Computed values

| Formula | Symmetry | Theory | Cell volume per atom [Å³ per atom] |
|---|---|---|---|
| Zn2SO4 | P2/c, No. 13 | SevenNet-l3i5 (machine-learned potential) | 15 |